First-principles data

Within HSE06, one F atom replacing one O atom in amorphous In-Ga-Zn oxide (In:Ga:Zn atomic ratio 5:1:3) (O site with d(O–Zn) = 1.99, 2.12 Å and d(O–In) = 2.08, 2.19 Å in the defect-free cell, εF at CBM, μ = ½E(F₂) and ½E(O₂)) (remark: a learned potential made the glass; not checked against measurements; one site in one model; may include the glass's own relaxation; in a larger cell the conduction band may take its electrons) is found to have a formation energy of the defect in the -1 charge state of 0.57 eV. Within HISS, vacant O site near the boundary between non-crystalline HfO₂ and non-crystalline InGaZnO₄ (site with 1 Ga, 2 In and 1 Zn neighbors in amorphous InGaZnO₄, 2.8 Å away from interface 2, electron chemical potential at the a-InGaZnO₄ VBM, with respect to O₂ molecules) (remark: one site in one model; the defect moves or rebonds away from this site; not converged with the cell's size; a lower structure may be missing; not checked against measurements) is found to have a formation energy, charge state +2 of -3.24 eV. Within RPBE, V_Al at the fcc Al(110) surface (ideal, unreconstructed surface) (remark: not checked against measurements; this ideal face wouldn't be stable in equilibrium) is found to have an E_form vs. bulk of 0.04 eV. Within DD-PBE0, one added water molecule (whole or as two hydroxyls) in amorphous InGaZnO4 of low density (5.53 g/cm³) (at a site beside a void where it rests at charge 0 as two hydroxyls, with O bonded to Zn at 1.96 Å, In at 2.22 Å, and O bonded to In at 2.23 Å, In at 2.23 Å, In at 2.57 Å, Fermi level at the conduction band minimum, against water vapour) (remark: a learned potential made the glass; not checked against measurements, and a related check on crystals missed; without dispersion; one site in one model; includes a lasting rearrangement of the glass) is found to have a formation energy of the defect in the 0 charge state of -1.28 eV. Within rev-vdW-DF2, CH₃C(CH₂)NC adsorbed on the Si-precovered (13.0 nm⁻²), Ni/Si-terminated (111) surface of NiSi (cell cross-section 1.16 nm^2) (remark: this method missed its lab check on clean surfaces; the surface itself rearranges) is found to have a formation energy E_f with respect to gaseous CH₄, NH₃ and H₂ of 4.64 eV and a change in adsorbate binding energy from the clean surface (positive = weakened, negative = strengthened) of 0.67 eV. Within optB88-vdW//rev-vdW-DF2, Rh(CH3C(O)CHC(CH2)O)(acac)2 adsorbed on Rh(111) precovered with 23.5 B per nm² (1.57 nm² cell, acac: acetylacetonate) (remark: the same calculation in rev-vdW-DF2 missed its lab check on clean surfaces; the surface itself rearranges; the layer rearranges into a higher form than its reference, and a lower one may exist; the layer has a lower arrangement that the search missed; the search may have missed a lower arrangement of the layer) is found to have an E_f (vs. Rh(s), CH₄(g), H₂O(g), H₂(g)) of 12.19 eV and a change in adsorbate binding energy from the clean surface (positive = weakened, negative = strengthened) of -0.83 eV. adsorbed CH₃CCHC(CH₃)O on Al-terminated RuAl(100) was studied in RPBE//rev-vdW-DF2 (remark: the same calculation in rev-vdW-DF2 missed its lab check), where its formation energy E_f with respect to gaseous CH₄, H₂O and H₂ equals 5.44 eV. Within HSE06, interstitial C near the interface of SiO2 on the polar faces of 4H-SiC (0.9 Å into the amorphous SiO2 from interface 2, the C face, (000-1), of 4H-SiC against SiO2, bonded to 2 O + 1 Si at charge +1, bonded to 2 O + 2 Si at charge -2, Fermi level at the VBM of 4H-SiC, against graphite) (remark: one site in one model; includes a wider rearrangement of the stack; the defect moves or rebonds away from this site; its depth differs with its charge; not checked against measurements) is found to have a formation energy, charge state -1 of 5.62 eV. Within optB88-vdW//rev-vdW-DF2, AlH(N(CH₃)₃) on the (111) surface of nickel (remark: the same calculation in rev-vdW-DF2 missed its lab check; some starts fell apart, so it may be short-lived) is found to have an E_f (vs. Al(s), CH₄(g), NH₃(g), H₂(g)) of 0.17 eV. Within HSE06 (relaxed in HSE06), interstitial oxygen in amorphous indium zinc oxide (In:Zn = 2:1) (at a site where it rests at charge 0 as a peroxide ion, with O bonded to In at 2.18 Å, In at 2.28 Å, In at 2.38 Å, In at 2.59 Å, and O bonded to In at 2.23 Å, In at 2.33 Å, In at 2.49 Å, Fermi level at the conduction band minimum, against ½O2) (remark: a learned potential made the glass; not checked against measurements, and a related check on crystals missed; one site in one model; a lower form of another sort isn't counted) is found to have a formation energy of the defect in the -1 charge state of 0.77 eV. Within HSE06 (relaxed in HSE06), interstitial fluorine in amorphous gallium zinc oxide (Ga:Zn = 5:1) (site of a twofold-coordinated fluoride anion at charge -1, F–Ga distances of 1.96 and 2.06 Å, Fermi energy at the conduction band edge, with respect to ½F₂) (remark: a learned potential made the glass; not checked against measurements; one site in one model) is found to have a formation energy of the defect in the -1 charge state of -3.88 eV. Within optB88-vdW//rev-vdW-DF2, CHCH(C)O/Mo(111) (remark: the same calculation in rev-vdW-DF2 missed its lab check) is found to have a formation energy E_f with respect to gaseous CH₄, H₂O and H₂ of 1.95 eV. cyclo[C(CH)CCCHCH] adsorbed on Si-terminated IrSi(011) (axes b < a < c) was studied in r2SCAN+rVV10//rev-vdW-DF2 (remark: the same calculation in rev-vdW-DF2 missed its lab check), where its reaction energy of formation from gaseous CH₄ and gaseous H₂ equals 8.10 eV. interstitial oxygen in amorphous indium zinc oxide (In:Zn = 5:1) (at a site where it rests at charge 0 as a peroxide ion, with O bonded to In at 2.11 Å, In at 2.27 Å, and O bonded to Zn at 2.15 Å, In at 2.23 Å, In at 2.23 Å, Fermi level at the conduction band minimum, against ½O2) was studied in r²SCAN (remark: a learned potential made the glass; not checked against measurements, and a related check on crystals missed; a single hole may be bound too weakly; one site in one model), where its formation energy of the defect in the -1 charge state equals 0.26 eV. Ru(CH₂C(CH)CH₂) on the Ru(0001) surface was studied in rev-vdW-DF2 (remark: this method missed its lab check), where its ΔEf (vs. Ru(s), CH₄(g), H₂(g)) equals 3.97 eV. CHCCH adsorbed on Si-terminated CoSi2(111) precovered with 16.1 Si per nm² (1.12 nm² cell) was studied in optB88-vdW//rev-vdW-DF2 (remark: the same calculation in rev-vdW-DF2 missed its lab check on clean surfaces), where its reaction energy of formation from gaseous CH₄ and gaseous H₂ equals 4.35 eV and its change in adsorbate binding energy from the clean surface (positive = weakened, negative = strengthened) equals 0.08 eV.